LC-ωPBE-D3(BJ)/SMD//B3LYP-D4 gives the aqueous cleavage of the Ge-Ge bond of GeH-Ge at a corner of a ten-atom cage cut from germanium and capped with H, as on a (111) face (a cluster model of germanium) by F⁻ (direct reaction in 1 M etchant without forming an adduct, 3 extra explicit solvent waters) (remark: this method missed its lab check) a ΔG of the reactant complex vs. separated reactants (25 °C) of 29.2 kJ mol⁻¹, a free energy at 25 °C of the bond-cleaved intermediate with a new group on the centre, relative to the isolated reactants of 164.3 kJ mol⁻¹, a relative Gibbs energy of TS2 (Ge-O formation and H transfer, 25 °C, separated reactants = 0) of 177.6 kJ mol⁻¹ and a Gibbs free energy of the product complex relative to the separated reactants at 25 °C of 94.5 kJ mol⁻¹.

PBEsol predicts that the band of the antisymmetric Si-O stretch of O bonded to two Si (one mode per cell) at the reacting site before the step O-SiMe3* + AlMe2(OiPr) → O-AlMe(OiPr)* + SiMe4 (earlier: SiMe3(NMe2) binds at O-H and loses NMe2 as HNMe2) on α-cristobalite SiO2(101) with 4.9 single silanols per nm² (1.6 nm² cell) (remark: such values missed their lab check in r2SCAN+rVV10) has a wave number (harmonic) of 1056 cm^-1.

optB88-vdW on rev-vdW-DF2 geometries predicts that an ordered monolayer of the aminosilane C15H35NOSi (O-H* + R-SiMe2(NMe2) → O-SiMe2R* + HNMe2, R = 11-hydroxyundecyl) on OH-covered (0001) face of α-Al2O3 bearing 15.3 bridging OH groups per square nanometre (remark: not checked against measurements; a small difference, which magnifies errors) has a differential reaction energy per molecule from 2.04 to 2.56 molecules/nm² (negative = favorable) of -1.5 eV and a differential reaction energy per molecule from 2.56 to 3.41 molecules/nm² (negative = favorable) of 1.9 eV.

r²SCAN+rVV10//rev-vdW-DF2 predicts that the reaction Rh(CH2CHCHCH2)(Cp)* + O* → Rh(CH2CHCCH2)(Cp)* + OH* on Rh(211) precovered with 7.9 O per nm² (periodic surface cell of 1.78 square nanometres) (remark: the same calculation in rev-vdW-DF2 missed its lab check on clean surfaces' barriers; the barrier may be too high, as the path starts above the reactants' lowest state; the layer rearranges into a higher form than its reference, and a lower one may exist; the slab's lower magnetic state isn't used; the clean surface's cell may differ in width; it binds differently on the clean surface) has a transition-state energy relative to that on the clean surface, both referenced to the gas phase of 3.20 eV.